First-principles data

With PBEsol0, we obtain for monoclinic Fe₇Pb₇F₃₄ (space group C2/m, No. 12) (remark: not the ground state) a magnetic moment of 0.71 μB per atom.